Crystal	Space group	System	Theory	Remark	Result
amorphous In-Ga-Zn-O (In:Ga:Zn = 2:3:1)	-	In atom (bonded to 5 O; 3.24 Å from the defect) at an O vacancy holding one H (charge +1; as H on metal; the missing O was bonded to 1 In, 1 Ga and 1 Zn; nearest metals In at 1.7 Å, Zn at 2.1 Å, Ga at 2.4 Å, In at 3.2 Å and In at 3.4 Å)	r2SCAN	such values missed their lab check, which had only other elements; a learned potential made the glass; includes a lasting rearrangement of the glass	¹¹⁵In quadrupolar coupling constant C_Q -131 MHz; quadrupole asymmetry parameter η 0.42
dissociation step N$_{2}$H$_{4}$(ad) → 2 NH$_{2}$(ad) on Ir(111) initially covered with 1.9 × 10¹⁴ acac per cm²	-	1.61 nm² cell, acac: acetylacetonate	harmonic transition-state theory on rev-vdW-DF2	this method missed its lab check on clean surfaces' barriers	log10 k$_{fwd}$ (s⁻¹) at 200 °C 10.9; log10 k$_{fwd}$ (s⁻¹) at 300 °C 11.1; log10 k$_{fwd}$ (s⁻¹) at 400 °C 11.3; log10 of the reverse reaction rate per site in s⁻¹ at unit coverages and 300 °C 2.9
initially bare Rh(111), after adsorbing 5.4 O per nm²	-	removal of one surface atom as RhO2(g), 0.75 nm² cell	RPBE//r2SCAN+rVV10	not checked against measurements; an upper bound; its electronic state is in doubt; r2SCAN+rVV10's magnetism here may be an artefact	energy cost of removal at the easiest site found, with any ligands abstracted from the surface 5.01 eV
amorphous InGaZnO4 with 6.9 OH per nm²	-	band of the O-H stretch of hydrogen-bonded OH bonded to Hf and In (one mode per cell) at the reacting site before the step O-HfCl3* + H2O → O-HfCl2(OH)* + HCl (earlier: HfCl4 binds at O-H and loses Cl as HCl), 1.2 nm² cell	r2SCAN+rVV10	such values missed their lab check in r2SCAN+rVV10; one small patch, and a learned potential made the glass; other bonds also changed, which the equation doesn't show	harmonic normal-mode frequency 2596 cm-1; harmonic wavenumber after deuteration (H → D) 1899 cm-1
GaAl$_{3}$P$_{4}$	P$\bar{4}$3m	phosphorus-site germanium, an ordered alloy	r2SCAN	-	Bader charge of the Ge atom in charge state +1 -1.28 e; Bader charge of the Ge atom in charge state -1 -1.90 e
H-terminated Si$_{0.5}$Ge$_{0.5}$(100)-(2×1) with one H per dimer atom	-	etch step (*Ge)2(*SiH)Ge• + SF4(g) → (*Ge)2(*SiH)GeF + SF3(g) (the dangling bond taking F from SF4), 1.22 nm² cell	HSE06-D3(BJ)//r2SCAN+rVV10	its k-points omit Γ, so the gap may be too wide; one random arrangement of the alloy	computed electronic band gap of the thin slab prior to the step, with surface states included 1.24 eV; highest occupied level of the slab relative to the vacuum level before reaction -5.15 eV; pre-reaction lowest unoccupied energy level of the slab with respect to vacuum -3.92 eV; computed band gap of the thin slab at the transition state, including surface states 1.32 eV
low-cristobalite SiO$_{2}$(101) (single-silanol coverage: 4.9 nm⁻²)	-	band of the Si-O stretch of OH bonded to Si (mixed with the bend of OH bonded to Si; motion of the slab's own bonds; 5 modes per cell) at the reacting site before the step O-H* + Hf(NEt2)4 → O-Hf(NEt2)3* + HNEt2, 1.6 nm² cell	PBEsol	such values missed their lab check in r2SCAN+rVV10	ω$_{harm}$ (intensity-weighted mean) 905 cm-1
hexagonal lanthanum sesquioxide	-	lanthanum-site bismuth, net spin 0 μB at charge +2 and 1 μB at charge +1	HSE06	one charge is never the lowest (negative U); one vibration describes it poorly; such values missed their lab check	Huang–Rhys factor in charge state +2, starting from the geometry of charge state +1 67; effective harmonic phonon energy of the q = +2 potential energy curve in the +2/+1 configuration coordinate diagram 26 meV; Huang–Rhys factor in charge state +1, starting from the geometry of charge state +2 45; effective harmonic phonon energy of the q = +1 potential energy curve in the +2/+1 configuration coordinate diagram 29 meV; luminescence band width at 0 K for capture of an electron by the defect with charge +2 0.42 eV
carborundum	F$\bar{4}$3m	H_i at the core of the undissociated screw dislocation, Burgers vector 1/2⟨110⟩, line along ⟨110⟩, core structure: glide set, reconstructed with a double period, one defect per 12.3 Å of line	r2SCAN	not checked against measurements	(+1/0) transition level above the bulk valence band maximum for the defect at the dislocation core 1.08 eV; (0/-1) transition level above the bulk valence band maximum for the defect at the dislocation core 1.66 eV; Fermi level above the bulk VBM at which the defect in the bulk changes between charge states +1 and -1 1.30 eV
α-gallium sesquioxide	-	platinum interstitial defect	HSE06	a lower state may be missing; spin-orbit coupling matters here, and is left out; less sure for a partly filled d or f shell; the host's gap may be too narrow; this method missed its lab check	(2+/0) defect level above the top of the valence band 3.40 eV; (2+/0) defect level below the bottom of the conduction band 1.24 eV
interstitial C at the Σ5 (310)[001] symmetric tilt grain boundary in bcc Mo	-	one C atom per 0.31 nm² of boundary, pulled along its normal at 0 K with the lateral lattice held, 52-site bicrystal 5.2 Å across at its narrowest with boundaries 13 Å apart	RPBE	not checked against measurements; usually a few % past an instability	ideal tensile strength (ITS, max. normal stress) 29.1 GPa
XeF2 adsorbed on bare InP(110)	-	coverage 0.68 per nm², intact	r2SCAN+rVV10	at best metastable, as a reacted form is lower in r2SCAN+rVV10	largest change in xenon-fluorine bond length on adsorption 0.100 Å
rock salt GaN with Be on 16.7% of the cation sites and Si on 16.7% of the cation sites	-	stress-free, one quasi-random Ga32Be8Si8N48 cell	PBEsol	the same calculation in r2SCAN+rVV10 missed its lab check	total energy relative to the wurtzite structure 811.2 meV per formula unit
bare C54-TiSi2(001)	-	surface Ti atom (bonded to 8 Si, and to Si and Br of the adsorbate; level with the adsorbate-free surface's top heavy atom; one of 2 alike) beside reacted SiBr4 (split into Br2Si (on Si and Ti) and 2 × Br (on Ti)), coverage 0.64 per nm²	r2SCAN ΔSCF on r2SCAN+rVV10 geometries	its lab check passed, but had no case like this; the thin slab distorts; the surface is metastable, as it has a lower form; its calibration, in a metal, may not carry over; other products may be lower	Ti 2p3/2 binding energy (referenced to the Fermi level, calibrated to one measured line) 453.78 eV
c-boron nitride	-	boron monovacancy, net spin 1 μB at charge -2 and 0 μB at charge -3	HISS	such values missed their lab check	luminescence band width at 0 K for capture of an electron by the defect with charge -2 0.71 eV; luminescence band width at 0 K for capture of a hole by the defect with charge -3 0.65 eV
the gas-phase ligand exchange TaH2(CH3O)3 + AlH3 → TaH3(CH3O)2 + AlH2(CH3O)	-	-	ωB97X-D3(BJ)	-	reaction entropy ΔS$_{r}$ (298 K, 1 bar) 28.5 J/(mol K); zero-point energy difference (products minus reactants) 2.8 kJ/mol